Calculated properties

La6Ir3Sn (space group P21/m) | r2SCAN (remark: metallic, and in good metals electrons carry most of the heat) | ratio of bulk modulus to shear modulus 3.23 | longitudinal wave velocity 3.14 km s⁻¹ | S-wave velocity V_S 1.47 km s⁻¹ | Debye sound velocity v_D 1.65 km s⁻¹ | θ_D 157 K | minimum lattice thermal conductivity 0.35 W m⁻¹ K⁻¹
potassium hydrosulfide (KSH) (space group P2_1/m) | r2SCAN | ratio of bulk modulus to shear modulus 2.15 | longitudinal wave velocity 3.88 km s⁻¹ | S-wave velocity V_S 2.08 km s⁻¹ | Debye sound velocity v_D 2.32 km s⁻¹ | θ_D 243 K | minimum lattice thermal conductivity 0.55 W m⁻¹ K⁻¹
In2CrS4 (space group Imma) | r2SCAN | ratio of bulk modulus to shear modulus 3.06 | longitudinal wave velocity 4.87 km s⁻¹ | S-wave velocity V_S 2.32 km s⁻¹ | Debye sound velocity v_D 2.61 km s⁻¹ | θ_D 278 K | minimum lattice thermal conductivity 0.68 W m⁻¹ K⁻¹
Y7Sc (space group Fm-3m) | r2SCAN (remark: metallic, and in good metals electrons carry most of the heat) | ratio of bulk modulus to shear modulus 1.57 | longitudinal wave velocity 4.09 km s⁻¹ | S-wave velocity V_S 2.40 km s⁻¹ | Debye sound velocity v_D 2.66 km s⁻¹ | θ_D 247 K | minimum lattice thermal conductivity 0.48 W m⁻¹ K⁻¹
scandium chromium indium carbide (Sc2CrInC) (space group P4/mmm) | r2SCAN (remark: metallic, and in good metals electrons carry most of the heat) | ratio of bulk modulus to shear modulus 1.28 | longitudinal wave velocity 6.43 km s⁻¹ | S-wave velocity V_S 3.98 km s⁻¹ | Debye sound velocity v_D 4.39 km s⁻¹ | θ_D 508 K | minimum lattice thermal conductivity 1.2 W m⁻¹ K⁻¹
MgAg8Al2 intermetallic (space group C2/m) | r2SCAN (remark: metallic, and in good metals electrons carry most of the heat) | ratio of bulk modulus to shear modulus 3.30 | longitudinal wave velocity 4.10 km s⁻¹ | S-wave velocity V_S 1.90 km s⁻¹ | Debye sound velocity v_D 2.14 km s⁻¹ | θ_D 249 K | minimum lattice thermal conductivity 0.67 W m⁻¹ K⁻¹
Ag3SiS4 (space group Pmn21) | r2SCAN (remark: metallic, and in good metals electrons carry most of the heat) | ratio of bulk modulus to shear modulus 5.21 | longitudinal wave velocity 3.92 km s⁻¹ | S-wave velocity V_S 1.53 km s⁻¹ | Debye sound velocity v_D 1.74 km s⁻¹ | θ_D 186 K | minimum lattice thermal conductivity 0.50 W m⁻¹ K⁻¹
Sc3RhIr2Sn3 (space group P-62m) | r2SCAN (remark: metallic, and in good metals electrons carry most of the heat) | ratio of bulk modulus to shear modulus 2.38 | longitudinal wave velocity 4.69 km s⁻¹ | S-wave velocity V_S 2.43 km s⁻¹ | Debye sound velocity v_D 2.73 km s⁻¹ | θ_D 306 K | minimum lattice thermal conductivity 0.76 W m⁻¹ K⁻¹
Sc4AgAu2Ga intermetallic (space group R-3m) | r2SCAN (remark: metallic, and in good metals electrons carry most of the heat) | ratio of bulk modulus to shear modulus 2.68 | longitudinal wave velocity 4.34 km s⁻¹ | S-wave velocity V_S 2.17 km s⁻¹ | Debye sound velocity v_D 2.43 km s⁻¹ | θ_D 270 K | minimum lattice thermal conductivity 0.67 W m⁻¹ K⁻¹
LaCo2B2N (space group I4/mmm) | r2SCAN (remark: metallic, and in good metals electrons carry most of the heat) | ratio of bulk modulus to shear modulus 2.28 | longitudinal wave velocity 6.66 km s⁻¹ | S-wave velocity V_S 3.50 km s⁻¹ | Debye sound velocity v_D 3.92 km s⁻¹ | θ_D 524 K | minimum lattice thermal conductivity 1.5 W m⁻¹ K⁻¹
cobalt tin telluride (CoSn3Te) (space group P2_1) | r2SCAN+rVV10 (remark: metallic, and in good metals electrons carry most of the heat) | ratio of bulk modulus to shear modulus 1.96 | longitudinal wave velocity 3.83 km s⁻¹ | S-wave velocity V_S 2.11 km s⁻¹ | Debye sound velocity v_D 2.35 km s⁻¹ | θ_D 242 K | minimum lattice thermal conductivity 0.53 W m⁻¹ K⁻¹
calcium actinium aluminum oxide (CaAcAl3O7) (space group P2_1) | r2SCAN | ratio of bulk modulus to shear modulus 2.08 | longitudinal wave velocity 6.35 km s⁻¹ | S-wave velocity V_S 3.44 km s⁻¹ | Debye sound velocity v_D 3.83 km s⁻¹ | θ_D 480 K | minimum lattice thermal conductivity 1.3 W m⁻¹ K⁻¹
germanium (Ge) (space group P4_32_12) | r2SCAN | ratio of bulk modulus to shear modulus 1.15 | longitudinal wave velocity 4.86 km s⁻¹ | S-wave velocity V_S 3.08 km s⁻¹ | Debye sound velocity v_D 3.39 km s⁻¹ | θ_D 366 K | minimum lattice thermal conductivity 0.81 W m⁻¹ K⁻¹ [measured: Ge (Fd-3m): longitudinal speed of sound = 5.5 km/s (single crystal), transverse speed of sound = 3.1 km/s (293 K), Debye temperature = 375 K (single crystal, from elastic constants, measured elastic constants)]
Hf2Ni3CuGa2 intermetallic (space group P3m1) | r2SCAN (remark: metallic, and in good metals electrons carry most of the heat) | ratio of bulk modulus to shear modulus 1.97 | longitudinal wave velocity 5.12 km s⁻¹ | S-wave velocity V_S 2.82 km s⁻¹ | Debye sound velocity v_D 3.14 km s⁻¹ | θ_D 385 K | minimum lattice thermal conductivity 1.0 W m⁻¹ K⁻¹
Sc2CuAg intermetallic (space group Fm-3m) | r2SCAN (remark: metallic, and in good metals electrons carry most of the heat) | ratio of bulk modulus to shear modulus 2.42 | longitudinal wave velocity 4.94 km s⁻¹ | S-wave velocity V_S 2.55 km s⁻¹ | Debye sound velocity v_D 2.86 km s⁻¹ | θ_D 322 K | minimum lattice thermal conductivity 0.80 W m⁻¹ K⁻¹
ScMg4Hf (space group P4/mmm) | r2SCAN (remark: metallic, and in good metals electrons carry most of the heat) | ratio of bulk modulus to shear modulus 1.47 | longitudinal wave velocity 5.04 km s⁻¹ | S-wave velocity V_S 3.01 km s⁻¹ | Debye sound velocity v_D 3.33 km s⁻¹ | θ_D 353 K | minimum lattice thermal conductivity 0.78 W m⁻¹ K⁻¹